When an O atom (in C8H24N4O3Ta; bonded to 2 O) of the adsorbed product of the step O-Ta(NMe2)4* + O3 → O-Ta(NMe2)3(NMeCH2-OOOH)* (earlier: Ta(NMe2)5 binds at O-H and loses NMe2 as HNMe2) on α-cristobalite SiO2(101) with 4.9 single silanols per nm² (coverage 0.61 per nm²) is calculated with PBEsol ΔSCF on r²SCAN+rVV10 geometries (remark: not checked against measurements; the product may have lower forms; less sure, as electrons probably drifted into a level that the hole pulls down), the O 1s XPS binding-energy shift relative to O bonded to 2 O in O<sub>3</sub> gas is -7.37 eV.

We ran r²SCAN ΔSCF on the Al<sub>La</sub>-Al<sub>La</sub> associate in A-La<sub>2</sub>O<sub>3</sub> (charge 0, atom: O with 2 Al at 1.81 to 1.86 Å and 2 La at 2.56 to 2.57 Å, 1.8 Å from the defect) (remark: such values missed their lab check) and found that its O 1s XPS chemical shift vs. the equivalent site in the defect-free crystal is 1.30 eV, its O 1s binding energy minus its site-averaged value in the defect-free lattice is 1.43 eV, its initial-state O 1s binding-energy shift with respect to the corresponding site in the pristine crystal is 0.57 eV and its final-state contribution to the O 1s core-level shift relative to the same site in the perfect crystal is 0.73 eV.